Computed values

ωB97M(2)//ωB97M-V run on gas-phase reaction MoO2I2 + H2 → MoO2HI + HI (remark: not checked against measurements) finished: enthalpy of activation at 298 K (one step, relative to separated reactants) = 155.0 kJ/mol
r2SCAN-D4//PBE0-D3(BJ) run on the gas-phase reaction SiMe3(NMe2) + NH3 → SiMe2(NH2)(NMe2) + CH4 (remark: not checked against measurements; the barrier from the reactants' complex may be much higher) finished: enthalpy of activation at 298 K (one step, relative to separated reactants) = 196.9 kJ/mol